Simulation summary

When PuTe [Pm-3m] is calculated with r²SCAN (remark: doubtful), the longitudinal acoustic velocity (polycrystalline average) is 3.065 km s⁻¹, the isotropic aggregate V_S is 1.698 km s⁻¹ and the θ_D from the mean sound velocity is 185.8 K.

We ran vdW-DF-C09 on CdTa₂O₆ [C2/m, monoclinic] and found that its cell volume per atom is 13.2 A^3/atom.

We ran GGA-PBEsol on Sc₂SbSe [Pmmn, orthorhombic] and found that its min. optical phonon freq. at Γ (imag. as negative) is 76.92 cm-1.

When MnAlB [C2/m, monoclinic] (biaxial ε_∥ = +1.2%, (001) plane) is calculated with AM05, the DOS within ~0.2 eV of E_F is 0.265 states/eV per atom.

When Cd₄Mg₄Se₇Te [Pmm2, orthorhombic] is calculated with GGA-PBEsol, the cell volume per atom is 27.9 A^3/atom.

When TiW₂Al₆ [C222, orthorhombic] (under an applied pressure of 9 GPa) is calculated with SCAN, the theoretical band gap is 0.00 eV.

We ran rSCAN on TaFeGa₅ [P4/mmm, tetragonal] (remark: doubtful: the k-mesh, or the interpolation on it, may be too coarse) and found that its DOS within ~0.2 eV of E_F is 0.469 states/eV per atom.

When Au₄CuZnGa₂ [P4/mmm, tetragonal] (in the unit cell of Rh₄CuZnGa₂) is calculated with r²SCAN, the DOS within ~0.2 eV of E_F is 0.205 states/eV per atom.